Al₅Ga₃O₁₂ (Cm), temperature: 300
functional: Boltzmann equation in r2SCAN
orientation-averaged phonon thermal conductivity at room temperature from r²SCAN Boltzmann transport calculations: 21.88 W m⁻¹ K⁻¹
lattice thermal conductivity along the least conductive direction at room temperature (r2SCAN): 14.9 W m⁻¹ K⁻¹
ratio of maximum to minimum directional lattice thermal conductivity at room temperature from the Boltzmann transport equation with the r2SCAN functional: 2.24
⟨Γ/ω⟩ (phonon BTE, r2SCAN, 300 K): 0.88 %
coherence fraction κC/(κP + κC) at room temperature from r2SCAN BTE calculations: 2.13 %